First-principles data

r2SCAN+U shifted to the HSE06 gap run on orthorhombic CaMnO3 (No. 63) finished: static refractive index n(0) = 2.37, ε∞ = 5.61, real refractive index (589 nm) = 2.51, long-wavelength refractive-index anisotropy = 0.198, birefringence Δn at 589 nm = 0.286, νd = 11
r2SCAN+rVV10 shifted to the HSE06 gap run on CaH4I2O10·4H2O (C2/c) finished: static refractive index n(0) = 1.71, ε∞ = 2.92, real refractive index (589 nm) = 1.73, long-wavelength refractive-index anisotropy = 0.069, birefringence Δn at 589 nm = 0.076, νd = 40
r2SCAN shifted to the HSE06 gap run on orthorhombic Ra2CeO4 (No. 55) finished: static refractive index n(0) = 1.99, ε∞ = 3.98, real refractive index (589 nm) = 2.04, long-wavelength refractive-index anisotropy = 0.057, birefringence Δn at 589 nm = 0.067, νd = 27
r2SCAN shifted to the HSE06 gap run on monoclinic La5O4(SeO3)2Cl3 (No. 12) finished: static refractive index n(0) = 1.89, ε∞ = 3.58, real refractive index (589 nm) = 1.93, long-wavelength refractive-index anisotropy = 0.095, birefringence Δn at 589 nm = 0.101, νd = 40
r2SCAN+rVV10 shifted to the HSE06 gap run on triclinic C20H15NO (No. 2) finished: static refractive index n(0) = 2.00, ε∞ = 4.01, real refractive index (589 nm) = 2.17, long-wavelength refractive-index anisotropy = 0.590, birefringence Δn at 589 nm = 0.756, νd = 6.1
r2SCAN shifted to the HSE06 gap run on monoclinic EuGd2BeO5 (No. 14) finished: static refractive index n(0) = 2.09, ε∞ = 4.37, real refractive index (589 nm) = 2.18, long-wavelength refractive-index anisotropy = 0.054, birefringence Δn at 589 nm = 0.073, νd = 9.9
r2SCAN+rVV10 shifted to the HSE06 gap run on monoclinic Ba6RhAs2Br3 (No. 12) finished: static refractive index n(0) = 2.61, ε∞ = 6.83, real refractive index (589 nm) = 3.69, long-wavelength refractive-index anisotropy = 0.116, birefringence Δn at 589 nm = 0.687, direct-transition absorption onset at α = 1 × 10⁴ cm⁻¹ = 2.02 eV
r2SCAN+rVV10 shifted to the HSE06 gap run on monoclinic BaPb2O2Te (No. 11) finished: static refractive index n(0) = 2.66, ε∞ = 7.09, real refractive index (589 nm) = 3.05, long-wavelength refractive-index anisotropy = 0.257, birefringence Δn at 589 nm = 0.535, direct-transition absorption onset at α = 1 × 10⁴ cm⁻¹ = 2.37 eV
r2SCAN shifted to the HSE06 gap run on orthorhombic CaMnPa2O8 (No. 65) finished: static refractive index n(0) = 2.23, ε∞ = 4.99, real refractive index (589 nm) = 2.34, long-wavelength refractive-index anisotropy = 0.183, birefringence Δn at 589 nm = 0.220, νd = 13
r2SCAN shifted to the HSE06 gap run on Ca3NCl3 (P21/m) finished: static refractive index n(0) = 1.87, ε∞ = 3.49, real refractive index (589 nm) = 1.92, long-wavelength refractive-index anisotropy = 0.011, birefringence Δn at 589 nm = 0.015, νd = 22
r2SCAN shifted to the HSE06 gap run on orthorhombic Ca3B2N4 (No. 71) finished: static refractive index n(0) = 2.03, ε∞ = 4.14, real refractive index (589 nm) = 2.10, long-wavelength refractive-index anisotropy = 0.301, birefringence Δn at 589 nm = 0.348, direct-transition absorption onset at α = 1 × 10⁴ cm⁻¹ = 4.26 eV
r2SCAN shifted to the HSE06 gap run on NaCrVSe4 (Pm) finished: static refractive index n(0) = 3.38, ε∞ = 11.4, real refractive index (589 nm) = 2.99, long-wavelength refractive-index anisotropy = 1.108, birefringence Δn at 589 nm = 0.637, direct-transition absorption onset at α = 1 × 10⁴ cm⁻¹ = 0.95 eV